DFT results

crystal  system  theory  remark  coverage-induced shift of the transition-state energy from its clean-surface value, both relative to the gas phase [eV]
the reaction H2O* + Cl* → HCl* + OH* on Mo(321) precovered with 7.2 Cl per nm²  1.11 nm² cell  rev-vdW-DF2  this method missed its lab check on clean surfaces' barriers; it binds differently on the clean surface  0.70